Simulation summary

Calculations on monoclinic Co₆Fe₆Sc (C2/m) with r2SCAN yield a formation enthalpy of -0.16 eV per atom.

With PBE, we obtain for tetragonal Cu₃MnGe (P4/nmm) a formation enthalpy of 0.09 eV per atom.

Calculations on Tl3LaTe3 (R3c) with r2SCAN+rVV10 yield a formation enthalpy of -0.87 eV per atom.

Calculations on monoclinic CoKS₂ (C2/c) with r2SCAN yield a formation enthalpy of -0.81 eV per atom.

With r2SCAN, we obtain for Na2Ag3SbO8 (R-3) a formation enthalpy of -0.90 eV per atom.

With r2SCAN0, we obtain for tetragonal BeMgF₄ (I4₁/a) a formation enthalpy of -3.68 eV per atom.

In the lab, N2H3I3 (Pnma) shows a formation enthalpy of 0.189 eV/atom (298 K). With r2SCAN+D4, we obtain for monoclinic N₂H₃I₃ (P2₁/m) a formation enthalpy of 0.11 eV per atom.

Calculations on Pb2CrOsO6 (R-3) with r2SCAN yield a formation enthalpy of -1.49 eV per atom.